Computed values

Compound, Space group, System, Method, Computed smallest direct gap [eV]
delafossite AgAlO2, R-3m, under biaxial strain of -1% in the (0001) plane, LAK, 3.348